DFT results

r²SCAN+D3(BJ) predicts that monoclinic ordered Ge1.5Si1.5N4 [Cc] has a CBM effective mass of 0.37 m_0.
DFT-LDA gives monoclinic ordered Na0.25Li0.75CN [Pm] a CBM effective mass of 1.58 m_0.
GAM predicts that trigonal SrCa2Te3 [P-3m1] has a CBM effective mass of 0.37 m_0.
HSE06 hybrid DFT predicts that monoclinic Li3PS3O [Cm] has a CBM effective mass of 0.71 m_0.
DFT-LDA gives orthorhombic AlAsO4 (aluminum orthoarsenate) [Cmmm] a CBM effective mass of 0.32 m_0.
r2SCAN meta-GGA gives orthorhombic ordered Mg0.4Cd0.6S0.8Se0.2 [Imm2] a CBM effective mass of 0.21 m_0.
mBJ gives orthorhombic GeSSe [Pccm] a CBM effective mass of 0.66 m_0.
PBEsol+D3 predicts that an atomically thin sheet of alpha-anhydrous magnesium chloride (4 layers) has a CBM effective mass of 0.35 m_0.
r2SCAN meta-GGA gives Na2ThP2 [P-3m1] a CBM effective mass of 0.66 m_0.
DFT (PBEsol) predicts that tetragonal Cs2CuAuI6 [I4/mmm] has a CBM effective mass of 0.34 m_0.
r2SCAN meta-GGA predicts that orthorhombic ordered Ga0.5Al0.5Sb [Pmn21] has a CBM effective mass of 0.16 m_0.
r²SCAN+D3(BJ) predicts that monoclinic GaTe [C2/m] has a CBM effective mass of 0.24 m_0.